Computed values

orthorhombic BiSn₂MgAs (#36) was studied in LDA, where its calculated VBM–CBM gap equals 0.00 eV.

Within vdW-DF-C09, rhombohedral PtRu₂ (#155) is found to have a calculated VBM–CBM gap of 0.00 eV.

Within PBEsol+D3(BJ), monoclinic GaCl₂Br (#12) (at p = 3 GPa) is found to have a calculated VBM–CBM gap of 3.49 eV.

Within GW (G0W0 from r²SCAN), trigonal B₃As₂Sb (#156) (-1.5% isotropic strain within the (101̄0) plane) is found to have a calculated VBM–CBM gap of 1.19 eV.